Computed values

(NH4)2Fe(SO4)2·6H2O (P21/c); r2SCAN+U+rVV10; Θ_CW 0.019 K; vs lab value: Curie-Weiss temperature -3 K (magnetic susceptibility)
Li₃Np₂PuSe₆ (C2/m); DFT (r2SCAN); net magnetization 0.51 T